Simulation summary

At the PBEsol on r²SCAN+rVV10 geometries level, a substrate-free Hf0.5Zr0.5O2 film with a thickness of 8 cation layers, cut parallel to the (011) plane of the polar Pca21 crystal (polar axis c, Hf and Zr in alternate planes, 1×2 cell, with 1 × (F⁻ added on the positive face and O replaced by F on the negative face) per 75 Å² cell) (remark: not checked against measurements; includes the effect of the field from its faces' net charge; the bare film is only metastable) shows a ΔE per added surface charge pair vs. the bare slab (HF consumed, H2O released, ΔE < 0 is favorable) of -4.240 eV.
According to PBEsol on r²SCAN+rVV10 geometries, a substrate-free ZrO2 film with a thickness of 6 cation layers, cut parallel to the (001) plane of the polar Pca21 crystal (polar axis c, with 1 × (NH2⁻ added on the positive face and H⁺ added on the negative face) per 27 Å² cell) (remark: not checked against measurements; rough, as the bare film leaves this phase) has a NH3 adsorption energy per pair of charges placed on the faces, relative to the clean slab (negative if exothermic) of -0.192 eV.
At the one-shot HSE06 on r²SCAN+rVV10 orbitals and geometries level, a free-standing (100) film of 6 cation layers cut from polar orthorhombic (Pca21) HfO2 (polar axis c, with 1 × (O replaced by 2 F) on each face per 25 Å² cell) (remark: not checked against measurements; the bare film is only metastable) shows a reaction energy relative to the bare film per O replaced by 2 F, consuming HF and releasing H2O (negative if favorable) of -2.426 eV and an ionisation potential shift relative to the clean slab (measured from the bulk valence band maximum, averaged over the two faces) of 0.25 eV.